DFT results

Within GGA-PBEsol, D022 tantalum trialuminide ((001) biaxial strain, ε = +2%) is found to have a density of states within about 0.2 eV of the Fermi level of 0.178 states/eV per atom, a mean Fermi velocity of 3.115 10⁵ m/s, an energy relative to the unstrained cell of 12.37 meV/atom and a mean in-plane stress, positive in tension of 6.098 GPa.
Within rMS-RPBEl, BaCaMg in I4mm (on the lattice of BaCaZn) is found to have a density of states within about 0.2 eV of the Fermi level of 1.108 states/eV per atom and a mean Fermi velocity of 3.219 10⁵ m/s.
Within GGA-PBEsol, orthorhombic TiCrRu₅Ir in Amm2, no. 38 (under 16 GPa) is found to have a density of states within about 0.2 eV of the Fermi level of 0.968 states/eV per atom.
A15 niobium-three-tin in Pm3̄n, no. 223 was studied in r²SCAN-L, where its density of states within about 0.2 eV of the Fermi level equals 1.511 states/eV per atom.